DFT results

DFT-PBE run on Mn4NiP in Pccm finished: net magnetization = 0.00 μ_B/atom
revPBE run on ordered W0.5Mo0.5S2, 2D sheet, -2% uniaxial strain along a shortest lattice vector finished: VBM depth below vacuum = 5.72 eV
r2SCAN+D3(BJ)-ATM run on MoWS3Se in P3m1 finished: directionally averaged hole effective mass (harmonic mean) = 0.768 m₀
DFT-r2SCAN run on Cu15Al4 in P4/mmm, +3% biaxial strain in the (001) plane finished: out-of-plane strain ε⊥ for the (001) orientation = -4.516 %
PET-OMat-S (machine-learned potential) run on VHf3Si8 in C222 finished: G_VRH = 95.33 GPa, Hill-averaged Young's modulus = 233.6 GPa, Hill-averaged Poisson ratio = 0.225, polycrystalline longitudinal sound velocity = 6.066 km/s, aggregate shear-wave velocity VS = 3.612 km/s, elastic Debye temperature θD = 478.9 K
DFT-PBEsol run on cassiterite (SnO2), +3% biaxial strain in the (001) plane, other dimensions held finished: average nearest-neighbor distance = 2.089 Å, min. O–1NN distance = 2.089 Å, d_max from O to its first coordination shell = 2.139 Å
optB88-vdW run on Lu2Si2O7 in C2/m, +3% biaxial strain in the (001) plane finished: electron band mass = 0.49 m₀
DFT-r2SCAN run on ordered Si0.75Sn0.25 in P-4m2, -0.8% biaxial strain in the (001) plane (remark: without LO-TO splitting) finished: ω_max(Γ) = 465 cm-1
DFT-r2SCAN run on Mn2Sb in P4/nmm, no spin finished: near-Fermi-level density of states (DOS, window half-width ≈ 0.2 eV) = 1.224 states/eV per atom
MACE-MPA-0 (machine-learned potential) run on KAlHf2O6 in Fm-3m finished: volume per atom = 14.1 Å³/atom
PBE+D3(BJ) run on GeBi2I2 in R-3m, -2.4% biaxial strain in the (0001) plane (remark: doubtful) finished: near-Fermi-level density of states (DOS, window half-width ≈ 0.2 eV) = 0.028 states/eV per atom
DFT (LDA) run on CuAl in P-6m2, +2.4% biaxial strain in the (0001) plane, other dimensions held finished: near-Fermi-level density of states (DOS, window half-width ≈ 0.2 eV) = 0.261 states/eV per atom, strain energy per atom = 11.74 meV per atom, average in-plane normal stress (+ tensile, − compressive) = 5.732 GPa
PBE+D3 run on GeSe, sheet finished: calculated band gap = 2.33 eV
DFT-PBEsol run on Pb4MgS3Se2 in Cm finished: directionally averaged hole effective mass (harmonic mean) = 0.211 m₀
PET-OMat-S (machine-learned potential) run on HfTiO4 in P21 finished: volume per atom = 10.8 Å³/atom
DFT-r2SCAN run on Co4HfAl3 in Im-3m finished: net magnetization = 0.13 μ_B/atom
DFT-PBEsol run on AlGa6N3As4 in R3m, +2% biaxial strain in the (0001) plane, other dimensions held finished: strain energy per atom = 8.389 meV per atom, average in-plane normal stress (+ tensile, − compressive) = 3.709 GPa
DFT-PBEsol run on cubic TiSrO3, -1.5% uniaxial strain along [001], other dimensions held finished: strain energy per atom = 3.290 meV per atom, uniaxial stress σ (positive in tension) = -5.649 GPa
DFT-r2SCAN run on GePH6F, 2D sheet (remark: doubtful) finished: E_vac − E_CBM = 2.45 eV
DFT-HSE06 run on GaLiS2 in Amm2 finished: calculated band gap = 3.07 eV; vs experimental value: GaLiS2 (Pna21): band gap 4.15 eV
PET-MAD-S 1.6 (machine-learned potential) run on CsCl-type CdAu, +2.4% biaxial strain in the (001) plane, other dimensions held finished: strain energy per atom = 12.70 meV per atom, average in-plane normal stress (+ tensile, − compressive) = 4.297 GPa
DFT (LDA) run on Nb3Cr2N5 in P-6m2 finished: calculated band gap = 0.00 eV
SevenNet-0 (machine-learned potential) run on Ag3Li in I4/mmm, +1% biaxial strain in the (001) plane finished: volume per atom = 17.4 Å³/atom
DFT-r2SCAN run on NbFeO2F2 in Imma finished: maximum local spin moment = 3.620 μ_B